r²SCAN+rVV10//rev-vdW-DF2 gives the reaction MoH2Cp2* + O* → MoH2(cyclo[CCHCHCHCH])(Cp)* + OH* on Mo(110) precovered with 6.8 O per nm² (A = 1.75 nm²) (remark: the same calculation in rev-vdW-DF2 missed its lab check on clean surfaces' barriers) a ΔE_a,app (covered − clean), with gas-phase reference states of 1.00 eV.
optB88-vdW//rev-vdW-DF2 predicts that the formation of Ir* and Cl* from IrCl* on the Ir(111) surface with O preadsorbed at an areal density of 9.7 nm⁻² (A = 1.03 nm²) (remark: the same calculation in rev-vdW-DF2 missed its lab check on clean surfaces' barriers; the barrier may be too high, as the path starts above the reactants' lowest state; the saddle has no imaginary mode on a rigid slab; the layer rearranges into a higher form than its reference, and a lower one may exist; the search may have missed a lower arrangement of the layer) has a ΔE_a,app (covered − clean), with gas-phase reference states of 1.36 eV.
r²SCAN+rVV10//rev-vdW-DF2 predicts that the reaction Rh(CH2CHCH2)3* → Rh(CH2CHCH2)2(CH2CHCH)* + H* on Rh(111) precovered with 3.2 CH2CHCH2 per nm² (1.57 nm² cell) (remark: the same calculation in rev-vdW-DF2 missed its lab check on clean surfaces' barriers; the slab's lower magnetic state isn't used; it binds differently on the clean surface) has a ΔE_a,app (covered − clean), with gas-phase reference states of 1.19 eV.
rev-vdW-DF2 gives the reaction Ru(cymene)(chd)* → Ru(cyclo[C(CH(CH3)2)CHCHC(CH2)CHCH])(chd)* + H* on Ru(0001) precovered with 5.7 NH per nm² (1.59 nm² cell, chd: 1,3-cyclohexadiene, cymene: p-cymene) (remark: this method missed its lab check on clean surfaces' barriers; it binds differently on the clean surface) a ΔE_a,app (covered − clean), with gas-phase reference states of 1.00 eV.